sodium lanthanum titanate (P4/mmm), (110)-plane biaxial strain: +1% by PET-OMat-S+D3(BJ) (machine-learned potential) → E<sub>strained</sub> − E<sub>unstrained</sub> 2.480 meV per atom, ⟨σ<sub>∥</sub>⟩ (tension positive) 3.350 GPa
LiAgClBr (P4/mmm), -1.2% biaxial strain in the (100) plane by PBEsol → E<sub>strained</sub> − E<sub>unstrained</sub> 1.190 meV per atom, ⟨σ<sub>∥</sub>⟩ (tension positive) -0.721 GPa
Mo<sub>2</sub>S<sub>2</sub>SeTe (P3m1), (0001)-plane biaxial strain: +1.2% by PBE+D3(BJ) → E<sub>strained</sub> − E<sub>unstrained</sub> 3.765 meV per atom, ⟨σ<sub>∥</sub>⟩ (tension positive) 2.716 GPa
ordered NaCl<sub>0.75</sub>Br<sub>0.25</sub> (I4/mmm), (100)-plane biaxial strain: +1.5% by MACE-MPA-0+D3(BJ) (machine-learned potential) → E<sub>strained</sub> − E<sub>unstrained</sub> 1.794 meV per atom, ⟨σ<sub>∥</sub>⟩ (tension positive) 0.806 GPa
InGaO<sub>3</sub> (Cm), (100)-plane biaxial strain: -3% by PBE → E<sub>strained</sub> − E<sub>unstrained</sub> 12.29 meV per atom, ⟨σ<sub>∥</sub>⟩ (tension positive) -5.077 GPa
dolomite-type BaB<sub>2</sub>TiO<sub>6</sub>, uniaxially strained by +2% along [0001] by SevenNet-0 (machine-learned potential) → E<sub>strained</sub> − E<sub>unstrained</sub> 0.956 meV per atom, uniaxial stress (+ tensile, − compressive) 1.203 GPa
ScInGa<sub>2</sub>Al<sub>2</sub>N<sub>6</sub> (Cm), +1% biaxial (100) strain at constant perpendicular cell length by r2SCAN → E<sub>strained</sub> − E<sub>unstrained</sub> 2.868 meV per atom, ⟨σ<sub>∥</sub>⟩ (tension positive) 3.963 GPa
rock-salt CaS (Fm-3m), +2.25% shear strain between [110] and [001] by MACE-MPA-0 (machine-learned potential) → E<sub>strained</sub> − E<sub>unstrained</sub> 1.190 meV per atom, shearing stress (τ) 0.723 GPa
ordered Si<sub>0.5</sub>Ge<sub>0.5</sub> (Pmma), (001)-plane biaxial strain: +1% by PBE → E<sub>strained</sub> − E<sub>unstrained</sub> 1.805 meV per atom, ⟨σ<sub>∥</sub>⟩ (tension positive) 1.386 GPa
ilmenite nickel(II) titanate, (0001)-plane biaxial strain: +2.4% by rigid-ion Morse (force field) → E<sub>strained</sub> − E<sub>unstrained</sub> 14.87 meV per atom, ⟨σ<sub>∥</sub>⟩ (tension positive) 9.259 GPa
PbBiFeTiO<sub>6</sub> (Imm2), (100)-plane biaxial strain: -1.5% by MACE-MPA-0 (machine-learned potential) → E<sub>strained</sub> − E<sub>unstrained</sub> 3.405 meV per atom, ⟨σ<sub>∥</sub>⟩ (tension positive) -2.562 GPa
InGa<sub>2</sub>PAs<sub>2</sub> (P3m1), uniaxially strained by -1.2% along [1-100] by PBE → E<sub>strained</sub> − E<sub>unstrained</sub> 0.909 meV per atom, uniaxial stress (+ tensile, − compressive) -1.039 GPa
glaserite-type K<sub>3</sub>NaCr<sub>2</sub>O<sub>8</sub>, (10-10)-plane biaxial strain: +1% by CHGNet 0.3.0 (machine-learned potential) → E<sub>strained</sub> − E<sub>unstrained</sub> -1.610 meV per atom, ⟨σ<sub>∥</sub>⟩ (tension positive) -0.341 GPa
Na<sub>9</sub>Ga<sub>4</sub> (Cmcm), (001)-plane biaxial strain: -3% by PET-OMat-S (machine-learned potential) → E<sub>strained</sub> − E<sub>unstrained</sub> 6.406 meV per atom, ⟨σ<sub>∥</sub>⟩ (tension positive) -1.313 GPa
YScAlN<sub>3</sub> (P3m1), (0001)-plane biaxial strain: +1% by PBEsol → E<sub>strained</sub> − E<sub>unstrained</sub> 3.020 meV per atom, ⟨σ<sub>∥</sub>⟩ (tension positive) 4.417 GPa
GeSi<sub>2</sub>N<sub>4</sub> (P2<sub>1</sub>/m), uniaxially strained by +0.5% along [001] by SevenNet-0 (machine-learned potential) → E<sub>strained</sub> − E<sub>unstrained</sub> 0.235 meV per atom, uniaxial stress (+ tensile, − compressive) 1.343 GPa